Calculated properties

Compound, System, Functional, Remark, Segregation energy from its most stable site in bulk RuAl (negative if bound) (mean per solute atom) [eV]
Cl at the Σ75 (3 -4 0)/(2 -11 10) 52.2° asymmetric GB in CsCl-type RuAl, "lowest arrangement found, 3.0 solute atoms per nm²", RPBE, not checked against measurements; the solute changed the boundary's structure; a lower structure may exist, -4.52